rhombohedral Nb2MnFe3 (#166); r²SCAN (remark: metallic, and in good metals electrons carry most of the heat); Pugh ratio (K/G) 1.73; longitudinal acoustic velocity 5.89 km/s; speed of sound (transverse waves) 3.37 km/s; Debye-averaged speed of sound 3.74 km/s; Debye temperature (Θ_D) 465 K; glass limit of κ_lat 1.2 W/m-K
monoclinic RhCu2Zn6 (#12); r²SCAN; CIELAB lightness L* 83; a* 0.00; b* coordinate in CIELAB colour space 0.00; colour coordinate C* (CIELAB) 0.00
orthorhombic Ti3NbIn (#63); r²SCAN + spin-orbit coupling; orbital contribution to the Nb magnetic moment with spins oriented along the a axis -0.001 μB; Nb orbital moment for magnetization along the c axis -0.003 μB
rhombohedral Na5Sn2 (#166); r²SCAN; shear modulus 11.7 GPa; modulus of elasticity 29.5 GPa; ν 0.27; crystallographic density D_x 3.11 g cm⁻³; bulk modulus B 20.9 GPa; universal elastic anisotropy index 5.5
tetragonal CeNpS4 (#123); r²SCAN; calculated energy band gap 0.92 eV
Ba2Ru3O10 (C2/m); r²SCAN; energy offset ΔE to the next same-spin valence band 0.31 eV
hexagonal Sc3CoAl3Sn2 (#189); r²SCAN; unscreened plasma energy of the conduction electrons 3.04 eV; smallest eigenvalue of the unscreened plasma frequency tensor 2.89 eV; position of the lowest plasmon resonance 15.11 eV; solar absorptance of an opaque sample 50 %; visible light transmittance of a 10 nm film 21 %; spectral extent of optical hyperbolicity 0.00 eV
tetragonal Ti2CoIr2CuIn2 (#115); r²SCAN; titanium 3d density of states at the Fermi energy per eV per titanium atom 0.98; cobalt 3d density of states at the Fermi energy per eV per cobalt atom 0.43; iridium 5d density of states at the Fermi energy per eV per iridium atom 0.39; copper 3d density of states at the Fermi energy per eV per copper atom 0.23; indium 5s density of states at the Fermi energy per eV per indium atom 0.030; indium 5p density of states at the Fermi energy per eV per indium atom 0.32
rhombohedral NiCo2Ti3(PO4)6 (#146); r²SCAN+U; net spin moment 0.11 μ_B/atom
orthorhombic Mo2NiRh (#59); r²SCAN; resistivity–mean free path product along the worst axis 12.0 ×10⁻¹⁶ Ω m²
orthorhombic AgHg2O2(NO3) (#62); r²SCAN+rVV10; m_dh* 7.6 mₑ; effective DOS N_v (T = 300 K) 5.3e+20 cm^-3; energy separation between the two highest valence bands 0.00 eV
tetragonal CaLaPd5Ge2 (#123); r²SCAN; La 5d orbital occupancy per atom 2.1; lanthanum 5d band centre (filled states only, Fermi level at zero) -3.11 eV; La 4f orbital occupancy per atom 0.2; lanthanum 4f band centre (filled states only, Fermi level at zero) -2.83 eV; Pd 4d orbital occupancy per atom 9.3; palladium 4d band centre (filled states only, Fermi level at zero) -3.30 eV